Calculated properties

[r²SCANh] BeCaO2 (I-42d): calculated energy band gap = 6.5 eV
[r²SCAN+rVV10] NaRbO (R-3m): calculated energy band gap = 1.6 eV
[r²SCAN+U] W9PoO30 (P-1): calculated energy band gap = 2.6 eV
[PBEsol] KLu2Sc3Ir4Au2 (P4/mmm): calculated energy band gap = 0.0 eV
[r2SCAN] Co4Sc3Cr2V3O16 (P2): calculated energy band gap = 0.5 eV
[HSE06] Sc4Ca3O9 (R3): calculated energy band gap = 6.0 eV
[r²SCAN+rVV10] Ti2Al2C (P-3m1): calculated energy band gap = 0.0 eV
[HSE06] SnGe3Se8O24 (P-1): calculated energy band gap = 5.8 eV
[HSE06] Sn3Sr2Ba2O10 (Cmce): calculated energy band gap = 3.3 eV
[DD-r²SCANH with spin-orbit coupling] In2SeS2 (I4_1md): calculated energy band gap = 3.5 eV
[r²SCAN+rVV10] La3AlC3 (Pmma): calculated energy band gap = 0.0 eV
[HSE06] MgY2As2Te (P4/nmm): calculated energy band gap = 0.0 eV
[HSE06] Al4OsFe (I4_1/amd): calculated energy band gap = 1.2 eV
[DD-r²SCANH with spin-orbit coupling] GaZnSbTe (Pmm2): calculated energy band gap = 1.1 eV
[G0W0 with spin-orbit coupling] HgBa2Te2 (P4/nmm): calculated energy band gap = 1.8 eV
[HSE06] Ba4NbBi4 (P42/nmc): calculated energy band gap = 0.2 eV
[r2SCAN] ZnLa3Ba2S4 (I4/mmm): calculated energy band gap = 0.0 eV
[r²SCAN+rVV10] ScSnS2Br (Pnma): calculated energy band gap = 1.9 eV
[HSE06] lithium antimonate (LiSbO3) (Pnna): calculated energy band gap = 4.3 eV
[r2SCAN] Tl2TeO6 (P321): calculated energy band gap = 0.2 eV
[r²SCAN+rVV10] Sn8TeS7 (R3): calculated energy band gap = 1.0 eV
[DD-r²SCANH with spin-orbit coupling] Cd2ScTaO6 (P21/c): calculated energy band gap = 5.0 eV
[HSE06] Cu2Ba3LiSe3F3 (Pmmn): calculated energy band gap = 3.0 eV
[HSE06] magnesium closo-dodecaborate (MgB12H12) (R-3): calculated energy band gap = 6.2 eV